First-principles data

DFT-r2SCAN predicts that Mn5Ti4Hf in P4/mmm has a bulk modulus K of 77 GPa. DFT-r2SCAN gives GaAgCaF6 in P-31c a bulk modulus K of 49 GPa.